DFT results

* Bi2 Ca1 Sn2 (R-3m, no. 166): PET-OMat-S (machine-learned potential) (remark: without LO-TO splitting) highest phonon wavenumber at q = 0 (without LO–TO splitting) 129 cm-1
* Zr2PtGe (P21/m), (010) surface, 3.9 Å film: r2SCAN meta-GGA vacuum work function 3.8 eV